Simulation summary

rev-vdW-DF2//r2SCAN+rVV10 gives H2O adsorbed on a full inhibitor layer of diethyl sulfide (bound by Et2S → C4H9S* + ½ H2; 2.7 per nm²) on clean Cu(111) (supercell area of 1.48 nm²) (remark: r2SCAN+rVV10 missed its lab check on layers' densities and losses) a molecular adsorption energy (negative if bound) of -0.36 eV.
r2SCAN+rVV10 predicts that HfCl4 adsorbed on a full inhibitor layer of (dimethylamino)trimethylsilane (bound by SiMe3(NMe2) → SiC3H9* + C2H6N*; 0.7 per nm²) on a-SiO2 in the dried state (surface concentration of free OH: 1.4/nm²) with Si sites that are strained and exposed (supercell area of 1.45 nm²) (remark: not checked against measurements; one patch of a glass that a learned potential made; the slab has a lower form) has a molecular adsorption energy (negative if bound) of -0.97 eV.
r2SCAN+rVV10 gives H2 adsorbed on a full inhibitor layer of pivalic acid (bound by tBuCOOH → C5H9O2* + ½ H2; 3.8 per nm²) on bare Ru(0001) (1.57 nm² cell) (remark: this method missed its lab check on layers' densities and losses; a bond of the adsorbed molecule is much longer than in the gas) a molecular adsorption energy (negative if bound) of -0.64 eV.
HSE06-D3(BJ)//r2SCAN+rVV10 gives H2 adsorbed on amorphous HfO2 with 6.7 OH/nm² after Mo(cht)(CO)3 → Mo(cht)(CO)2* + CO (supercell area of 1.19 nm²) (remark: not checked against measurements; one patch of a glass that a learned potential made; the precursor's own reaction is doubtful; the reference surface relaxed to a lower form) a molecular adsorption energy (negative if bound) of -0.13 eV.
HSE06-D3(BJ)//r2SCAN+rVV10 predicts that MoO2Cl2 adsorbed on a full inhibitor layer of aniline (bound by aniline + OH* → C6H6N* + H2O; 3.3 per nm²), less one molecule per cell, on (0001) facet of hexagonal La2O3 bearing 10.0 hydroxyl (OH) groups per square nanometer (supercell area of 1.20 nm²) (remark: not checked against measurements; includes a rearrangement of the surface; the slab has a lower form; the surface has many forms, and lower ones may exist) has a molecular adsorption energy (negative if bound) of -1.72 eV.
rev-vdW-DF2//r2SCAN+rVV10 gives tricarbonyl(cycloheptatriene)molybdenum adsorbed on a full inhibitor layer of pyridine (bound by pyridine → C5H4N* + ½ H2; 4.5 per nm²), less one molecule per cell, on pristine TiN(100) (supercell area of 1.78 nm²) (remark: not checked against measurements; its electronic state is in doubt) a molecular adsorption energy (negative if bound) of -0.51 eV.
HSE06-D3(BJ)//r2SCAN+rVV10 predicts that tricarbonyl(trimethylenemethane)ruthenium adsorbed on a full inhibitor layer of 3-hexyne (bound by hexyne + H* → C6H11*; 2.8 per nm²) on OH-covered wurtzite CoO(0001) (5.7 bridging OH/nm²) as a model for the native oxide on Co (supercell area of 1.40 nm²) (remark: not checked against measurements) has a molecular adsorption energy (negative if bound) of -0.37 eV.
r2SCAN+rVV10 predicts that tetrakis(dimethylamido)hafnium adsorbed on a full inhibitor layer of butanethiol (bound by BuSH + OH* → C4H9S* + H2O; 4.1 per nm²) on amorphous MoO3 with an OH density of 4.1 nm⁻², as a model of native Mo oxide (supercell area of 1.46 nm²) (remark: not checked against measurements; one patch of a glass that a learned potential made) has a molecular adsorption energy (negative if bound) of -0.95 eV.